DFT results

Formula; Space group; Method; Electronic DOS at the Fermi energy [per eV per atom]
Mg3Zn11; Immm; r2SCAN; 0.26
Ca2P3Pt4; I-4m2; r2SCAN; 0.58
La2RuAu; Amm2; r2SCAN; 0.49
GaPd8; I4/mmm; r2SCAN; 0.78
Ga12NiY2; P4/nbm; r2SCAN; 0.23
IrZnZr2; Amm2; r2SCAN; 0.60
Ni4Sn12Y; Im-3; r2SCAN; 0.36
CuMn2Se4Sr; Cmcm; r2SCAN; 0.41
InRh2Y5; I4/mcm; r2SCAN; 0.84
CoFeLaP2; I-4m2; r2SCAN; 0.45
CoCrTi; Amm2; r2SCAN; 0.88
CrB-type AlHf; Cmcm; r2SCAN; 0.51